Calculated properties

With r²SCAN, we obtain for CaYPt2 [P4/mmm] a color coordinate L* of 82, a CIE 1976 a* coordinate of 1, a b* value of 14 and a chroma in the CIE L*a*b* colour space of 14. With r²SCAN, we obtain for HfCuGa2 [Cmcm] a color coordinate L* of 75, a CIE 1976 a* coordinate of 4, a b* value of -2 and a chroma in the CIE L*a*b* colour space of 4. Calculations on monoclinic Au3 Sb2 [C2/c, no. 15] with r²SCAN yield a color coordinate L* of 80, a CIE 1976 a* coordinate of -2, a b* value of 1 and a chroma in the CIE L*a*b* colour space of 2. Calculations on Ti4CuZnC2 [P-6m2] with r²SCAN yield a color coordinate L* of 70, a CIE 1976 a* coordinate of 1, a b* value of -4 and a chroma in the CIE L*a*b* colour space of 4.